Formula  Symmetry  System  Functional  Remark  Result
As1 In1  F-43m, cubic  hydrostatic tensile loading  GGA-PBEsol  -  negative pressure −P at an average linear strain of 0.8% 1.25 GPa; negative pressure −P at an average linear strain of 2% 2.87 GPa; negative pressure −P at an average linear strain of 4% 4.94 GPa; negative pressure −P at an average linear strain of 6% 6.39 GPa; negative pressure −P at an average linear strain of 8% 7.37 GPa; negative pressure −P at an average linear strain of 10% 7.96 GPa
NbN  Fm-3m  in hydrostatic tension  r²SCAN  in r2SCAN the structure is unstable, or nearly so, even before it's strained  negative pressure −P at an average linear strain of 12% 51.5 GPa; negative pressure −P at an average linear strain of 14% 52.7 GPa; negative pressure −P at an average linear strain of 16% 53.0 GPa; negative pressure −P at an average linear strain of 18% 52.6 GPa; negative pressure −P at an average linear strain of 20% 51.6 GPa